| crystal | symmetry | system | functional | remark | result |
|---|---|---|---|---|---|
| CoNi₃Si₈ | Pm-3m, No. 221 | neutral nickel vacancy, 24-atom cell | DFT-PBE | - | near-Fermi-level density of states (DOS, window half-width ≈ 0.4 eV) 0.252 states/eV per atom |
| NiCuSi | F-43m, No. 216 | neutral copper vacancy, 24-atom cell | DFT-r2SCAN | - | near-Fermi-level density of states (DOS, window half-width ≈ 0.4 eV) 0.436 states/eV per atom |
| In₃PAs₂(010) surface | Imm2, No. 44 | 19.0 Å film | DFT-HSE06 | - | IP 5.3 eV |
| In2SeS | R3m | sheet, 1 layer | PBEsol+D3(BJ) | doubtful | CBM depth below vacuum 4.7 eV |